[ωB97M-V/SMD//B3LYP-D4] second transition state of Ta-O bond breaking during aqueous etching of Ta2O5 with NH3 (modeled by the TaO(OH)2-OTaO(OH)2 cluster), 3 further explicit waters, etchant at 1 mol/L, a path on which the metal first binds the new group; at this point: Ta-O breaks: Ta-O WBO (bond to leaving group) = 0.03, IAO partial charge of the central Ta = 1.92 e, IAO charge on the leaving O = -0.81 e